{"compound": "Ni2Ir5Si2Ge2", "space_group": "P3m1", "method": "r²SCAN", "enthalpy of formation [eV atom⁻¹]": -0.25}
{"compound": "Ag3AuZn", "space_group": "Cm", "method": "PET-MAD-S 1.6 (machine-learned potential)", "enthalpy of formation [eV atom⁻¹]": -0.05}
{"compound": "Zn2Cd5Te7", "space_group": "R3m", "method": "DFT-LDA", "remark": "doubtful: it includes the strain energy of another functional's geometry", "enthalpy of formation [eV atom⁻¹]": -0.33}
{"compound": "Ru3Rh2Co2", "space_group": "C2/m", "method": "MACE-MPA-0 (machine-learned potential)", "enthalpy of formation [eV atom⁻¹]": 0.12}
{"compound": "Mg2Ca2SiGe", "space_group": "Cm", "method": "GGA-PBEsol", "enthalpy of formation [eV atom⁻¹]": -0.53}
{"compound": "Ag2ZnSnS4", "space_group": "P2", "method": "PET-OMat-S (machine-learned potential)", "enthalpy of formation [eV atom⁻¹]": -0.30}
{"compound": "La4SSe5", "space_group": "Immm", "method": "PET-OMAD-S (machine-learned potential)", "enthalpy of formation [eV atom⁻¹]": -1.82}
{"compound": "ZnPt4Ti2Mg", "space_group": "R-3m", "method": "PET-OMat-S (machine-learned potential)", "enthalpy of formation [eV atom⁻¹]": -0.80}
{"compound": "Ta2InScO8", "space_group": "P2", "method": "vdW-DF", "remark": "doubtful: it includes the strain energy of another functional's geometry", "enthalpy of formation [eV atom⁻¹]": -3.05}
{"compound": "Hg3Zn3S2Se4", "space_group": "P3m1", "method": "DFT-LDA", "enthalpy of formation [eV atom⁻¹]": -0.45}
{"compound": "Mg2TeO5", "space_group": "C2/c", "method": "MACE-MPA-0 (machine-learned potential)", "enthalpy of formation [eV atom⁻¹]": -2.10}
{"compound": "CrPt4PdP", "space_group": "P4/mmm", "method": "r²SCAN+rVV10", "remark": "doubtful: it includes the strain energy of another functional's geometry", "enthalpy of formation [eV atom⁻¹]": -0.40}
{"compound": "GdWO4", "space_group": "Cmmm", "method": "GGA-PBEsol", "enthalpy of formation [eV atom⁻¹]": -2.63}
{"compound": "PbBe3S4", "space_group": "P-43m", "method": "PBEsol+D3(BJ)", "enthalpy of formation [eV atom⁻¹]": -0.67}
{"compound": "CuMgSb", "space_group": "P63/mmc", "method": "WC", "remark": "doubtful: it includes the strain energy of another functional's geometry", "enthalpy of formation [eV atom⁻¹]": -0.14}
{"compound": "SnMgSb2O8", "space_group": "C2/m", "method": "MACE-MPA-0+D3(BJ) (machine-learned potential)", "enthalpy of formation [eV atom⁻¹]": -1.72}
{"compound": "AgCO3", "space_group": "R-3c", "method": "GGA-PBEsol", "enthalpy of formation [eV atom⁻¹]": -0.89}
{"compound": "W2PtTe3Se3", "space_group": "R3", "method": "rev-vdW-DF2", "enthalpy of formation [eV atom⁻¹]": -0.01}
{"compound": "SnSr4GeO8", "space_group": "Cmmm", "method": "LAK", "remark": "doubtful: it includes the strain energy of another functional's geometry", "enthalpy of formation [eV atom⁻¹]": -2.71}
{"compound": "ScAgZn4", "space_group": "P63mc", "method": "r²SCAN-L", "enthalpy of formation [eV atom⁻¹]": -0.19}
{"compound": "TaW5", "space_group": "P4/mmm", "method": "rMS-RPBEl", "enthalpy of formation [eV atom⁻¹]": -0.06}
{"compound": "LiSbSe2", "space_group": "R-3m", "method": "HSE", "remark": "doubtful: it includes the strain energy of another functional's geometry", "enthalpy of formation [eV atom⁻¹]": -0.67}
{"compound": "GaCu3Te4", "space_group": "I-42m", "method": "MS1", "remark": "doubtful: it includes the strain energy of another functional's geometry", "enthalpy of formation [eV atom⁻¹]": -0.17}
{"compound": "NbMn3Pd12", "space_group": "P4/mmm", "method": "SevenNet-0 (machine-learned potential)", "enthalpy of formation [eV atom⁻¹]": -0.29}
{"compound": "Pd7CoB4", "space_group": "Amm2", "method": "r²SCAN", "remark": "doubtful: it includes the strain energy of another functional's geometry", "enthalpy of formation [eV atom⁻¹]": -0.06}
{"compound": "SnHgAg2S2Se2", "space_group": "C2", "method": "PET-OMat-S (machine-learned potential)", "enthalpy of formation [eV atom⁻¹]": -0.24}
{"compound": "CsCl-type GaNi", "method": "rev-vdW-DF2", "enthalpy of formation [eV atom⁻¹]": -0.37, "experiment": "formation enthalpy = -91 kJ/mol (B2)"}
{"compound": "C2H6Zn", "space_group": "P21/c", "method": "optB88-vdW", "remark": "doubtful: it includes the strain energy of another functional's geometry", "enthalpy of formation [eV atom⁻¹]": -0.06}
{"compound": "Co7Ge", "space_group": "Pmm2", "method": "MACE-MPA-0 (machine-learned potential)", "enthalpy of formation [eV atom⁻¹]": -0.03}
{"compound": "Bi2SnBa2", "space_group": "Ibam", "method": "r²SCAN", "enthalpy of formation [eV atom⁻¹]": -0.76}
{"compound": "BiHf2N", "space_group": "R3m", "method": "GGA-PBEsol", "enthalpy of formation [eV atom⁻¹]": -0.95}
{"compound": "C16H22Br6F2N2Sn", "space_group": "P-1", "method": "SevenNet-l3i5+D3(BJ) (machine-learned potential)", "enthalpy of formation [eV atom⁻¹]": -0.36}